DFT (LDA) predicts that ordered Mg<sub>0.5</sub>Zn<sub>0.5</sub>O (#115) (-3% (001) biaxial strain) has an E<sub>strain</sub> of 6.518 meV atom⁻¹ and an avg. in-plane stress (+ = tension) of -3.210 GPa.